DFT results

Calculations on ordered In0.5Al0.5As0.25Sb0.75 (#42) with HSE06 yield a calculated smallest valence-to-conduction band gap at the same k-point of 1.044 eV. Calculations on MgRb2Br2Cl2 (#139) with DD-RSH-CAM yield a calculated smallest valence-to-conduction band gap at the same k-point of 7.603 eV. Calculations on Cd2Ag3SbO6 (#12) with AM05 yield a calculated smallest valence-to-conduction band gap at the same k-point of 0.242 eV. With HSE06, we obtain for Sn2ZnO3 (P21/m) a calculated smallest valence-to-conduction band gap at the same k-point of 1.358 eV. Calculations on TiSn3S8 (R-3m) (+2% biaxial strain in the (11-20) plane) with r²SCAN yield a calculated smallest valence-to-conduction band gap at the same k-point of 0.821 eV. Calculations on HfMgN2 (#156) with HSE06 yield a calculated smallest valence-to-conduction band gap at the same k-point of 4.439 eV. Calculations on PbLa2CaO6 (#148) with rSCAN yield a calculated smallest valence-to-conduction band gap at the same k-point of 3.646 eV. Calculations on Cu4HF3 (#221) with evGW0@PBEsol yield a calculated smallest valence-to-conduction band gap at the same k-point of 0.524 eV. With HSE06+D3(BJ), we obtain for C5Cl2BrI2N (#14) a calculated smallest valence-to-conduction band gap at the same k-point of 3.791 eV, a Hill shear modulus of 4.26 GPa, an E_Hill of 11.28 GPa and a ν_VRH of 0.323. Experiment gives unstrained C (diamond, Fd-3m) a smallest direct gap of 7.3 eV (Γ25'v to Γ15c). Calculations on carbon (C) (#12) (-0.5% uniaxial strain along [100]) with SCC-DFTB (tight binding) yield a calculated smallest valence-to-conduction band gap at the same k-point of 7.428 eV. Calculations on Zn5Se4Te (R3m) with MN12-SX yield a calculated smallest valence-to-conduction band gap at the same k-point of 1.395 eV. Calculations on K2CdSiTe4 (Fmm2) (+0.75% biaxial strain in the (010) plane) with PBEsol yield a calculated smallest valence-to-conduction band gap at the same k-point of 0.751 eV.